DFT results

When a Zn atom (bonded to 4 O; 3.50 Å from the defect) at an O vacancy (charge +2; the missing O was bonded to 3 In and 1 Zn; nearest metals In at 2.1 Å, Zn at 2.2 Å, In at 2.4 Å, In at 2.9 Å and Ga at 3.0 Å) in amorphous form of InGaZnO$_4$ is calculated with r2SCAN meta-GGA (remark: such values missed their lab check; a learned potential made the glass), the ⁶⁷Zn quadrupole coupling constant (C_Q) is 12.0 MHz and the asymmetry parameter of the nuclear quadrupole interaction is 0.77.
We ran ωB97M-V//ωB97X-D3(BJ) on the gas-phase dissociation TaCl4(NSi2H6)⁺ → TaCl3(NSi2H6)⁺ + Cl (remark: not checked against measurements) and found that its energy of dissociation at 0 K is 0.95 eV.
When a copper interstitial (Cu$_{i}$) in zinc-blende Si$_{0.5}$Ge$_{0.5}$ (an ordered alloy, charge 0, spin 1/2, about Td symmetry, nucleus: Si with 4 Ge at 2.41 to 2.44 Å and 1 Cu at 2.45 Å, 2.45 Å from the atom with the most spin, mean of 4 alike) is calculated with HSE06 hybrid DFT (remark: probably depends on the cell's size; the isotropic part lacks core polarization), the weakest principal silicon-29 hyperfine coupling is -29.8 MHz, the intermediate-magnitude principal value of the ²⁹Si hyperfine tensor is -30.2 MHz and the silicon-29 hyperfine interaction along the principal axis of strongest coupling is -30.2 MHz.
When rutile TiO2 with 1 Hf for Ti in 8 formula units ((101) film clamped to the lattice of MoO2, space group P1, the ideal rutile cell's axes) is calculated with DFT-LDA (remark: the same calculation in PBEsol on the r2SCAN+rVV10 structure missed its lab check; for one orientation of the dopants), the optical relative permittivity parallel to a is 6.26, the ε$_∞$ along b is 6.54 and the c-axis electronic dielectric constant is 8.05.
We ran PBE0-D3(BJ)//ωB97X-D3(BJ) on the reaction B(OH)$_3$(g) + e⁻ → B(OH)$_2$⁺(g) + OH(g) + 2e⁻ (remark: not checked against measurements) and found that its thermodynamic energy threshold E$_{thr}$ at 0 K is 12.96 eV.
We ran ωB97M-V/C-PCM//B3LYP-D4 on the aqueous cleavage of the Zn-O bond of Zn(OH)(H2O)2-OSn(OH)3 (a cluster model of an oxide of In, Ga, Zn or Sn, such as IGZO or ITO) by HF with H3O⁺ (3 further explicit waters, etchant at 1 mol/L, its parts already together, a path on which the metal first binds the new group) (remark: this method missed its lab check; the metal has fewer neighbors than in many solids, so may react far more easily than its film; the metal may hold too few waters; ωB97M-V's barriers on metals are below measured ones; forms with a further bridge, which can be much lower, were left out) and found that its effective activation Gibbs energy at 25 °C (maximum rise above the lowest preceding minimum, reactants included) is 16.2 kJ mol⁻¹ and its decadic logarithm of the Eyring–Polanyi rate per bond in s⁻¹ at 25 °C with the pre-formed etchant complex at 1 mol dm⁻³ is 10.0.
When the etch step (*Si)SiH2Cl + H2O(g) → *SiH + SiH2Cl(OH)(g) (H2O breaking the last Si-Si back bond) on Si(111), with one H on each top Si atom (1.15 nm² cell) is calculated with r²SCAN+rVV10 (remark: not checked against measurements), the binding energy of the reactant on the surface before reaction (negative if bound) is -0.20 eV, the ΔE$_r$ from isolated reactants to desorbed products is -0.70 eV, the reaction energy before product desorption, relative to the separated reactants is -0.88 eV and the desorption energy of the gaseous reaction product is 0.18 eV.
When Si–C bond cleavage in the SiC or SiCO cluster model Si(OH)$_3$-CH$_2$SiH$_3$ by HF$_2$⁻ in aqueous solution (no further explicit waters, etchant at 1 mol/L, associative path) is calculated with LC-ωPBE-D3(BJ)/SMD//B3LYP-D4 (remark: this method missed its lab check; B3LYP-D4 and ωB97M-V disagree, so the saddle may be misplaced; with so few waters the separated reactants lie too high, so the etchant seems too reactive), the effective activation Gibbs energy at 25 °C (maximum rise above the lowest preceding minimum, reactants included) is 135.1 kJ mol⁻¹ and the log10 of the Eyring rate constant per bond (s⁻¹) at 25 °C and 1 M etchant is -10.9.
We ran ωB97M-V//r²SCAN+rVV10 on the ligand transfer F* + AlCl(CH3)2 → CH3* + AlFCl(CH3), which hands CH3 to a top Zr atom (originally bonded to 6 F) on β-ZrF$_4$(100) surface (A = 1.54 nm² per surface cell) (remark: not checked against measurements) and found that its binding energy of the reactant on the surface before reaction (negative if bound) is -1.78 eV, its ΔE$_r$ from isolated reactants to desorbed products is 0.41 eV, its reaction energy before product desorption, relative to the separated reactants is -1.48 eV and its desorption energy of the gaseous reaction product is 1.89 eV.
When C$_2$H$_4$* dissociation to CH$_2$CH* + H* over Si-terminated TiSi(210) (lattice constants b < c < a) is calculated with r²SCAN+rVV10//rev-vdW-DF2 (remark: the same calculation in rev-vdW-DF2 missed its lab check), the barrier height from the adsorbed reactant to the transition state is 0.86 eV and the transition-state energy referenced to the vapor-phase reactant is 0.01 eV.
When the vacancy–hydrogen complex (V$_{Ga}$–H$_{i}$) in wurtzite GaN (q = -2) is calculated with r2SCAN meta-GGA, the mean QTAIM charge q(Ga) of 2 atoms 3.4 Å from the centre of the defect is 1.61 e and the mean QTAIM charge q(Ga) of 2 atoms 3.5 Å from the centre of the defect is 1.61 e.
We ran PBE0-D3(BJ)/SMD//B3LYP-D4 on the reaction of the F⁻ ion with SiH$_2$(SiH$_3$)-H (a cluster model of Si) in water that breaks the Si-H bond (3 extra explicit H2O, [etchant] = 1 M, associative pathway) (remark: this method missed its lab check; the change with temperature is unreliable) and found that its log10 of the Eyring rate constant per bond (s⁻¹) at 80 °C and 1 M etchant is -4.3.
We ran r2SCAN meta-GGA on oxygen-site bromine (Br$_{O}$) in sapphire (Al$_2$O$_3$) (q = +1) and found that its distance between Br and its 2 nearest Al neighbours is 2.18 Å, its Br–Al stretching force constant for the 2 nearest Al neighbors is 14.3 eV/Å², its d(Br–Al) for the 3rd–4th nearest Al atoms is 2.30 Å and its radial force constant per pair for the 3rd to 4th shortest Br–Al distances is 8.5 eV/Å².
When a regular Ga-O bond near the interface of amorphous Al2O3 on amorphous In3GaZn2O8 (0.4 Å into the amorphous Al2O3 from interface 1, total charge 0, reaction: Ga-O + HF → Ga-F + H-O) is calculated with r²SCAN+rVV10 (remark: one path at one site in one model; not checked against measurements), the ΔE$_{IS}$ vs. neutral site + HF(g) is -0.23 eV and the transition-state energy, E$_{TS}$, with the bare neutral site and HF in the gas phase as the energy zero is 0.01 eV.
We ran r2SCAN meta-GGA on SiC (polytype 3C, space group F-43m, dopant In, Si-site dopant occupancy 3.7%, concentration 1.8×10²¹ cm⁻³) (periodic neutral impurities, r2SCAN lattice of the undoped host) (remark: not checked against measurements) and found that its average linear lattice strain if the cell were allowed to relax is 0.633 %, its linear lattice dilation per unit dopant density is 3.53 Å3 and its calculated bandgap shift caused solely by the dopants' lattice strain is 0.012 eV.
When interstitial oxygen at the commensurate interface between Ru(0001) and silicon-terminated CoSi$_2$(111) (1 solute per 0.86 nm², 7:13 surface unit cell match, twist angle 5.2°, Ru strain 2% and 2%) is calculated with DFT (PBEsol) (remark: not checked against measurements; an idealized interface, with no sites tried inside the Ru), the lowest segregation energy relative to an interstitial site in bulk CoSi$_2$ (negative = favored) is -0.77 eV.